[transition-state theory on r²SCAN+rVV10] amorphous SiO2 with 4.1 OH per nm², reaction O-[C3H9Si]* + WF6 → O-WF5* + [C3H9Si]F at a full inhibitor layer of (dimethylamino)trimethylsilane (bound by SiMe3(NMe2) + H* → SiC3H9* + C2H7N; 2.8 per nm²), 1.45 nm² cell, gas at 10 Pa (remark: not checked against measurements; one patch of a glass that a learned potential made; the slab has a lower form; with estimated vibrations): log10 of the net rate per site in s⁻¹ at 250 °C, ignoring competing reactions = -12.6, log10 of the net rate per site in s⁻¹ at 400 °C, ignoring competing reactions = -10.0, log10 of the net rate per site in s⁻¹ at 550 °C, ignoring competing reactions = -8.4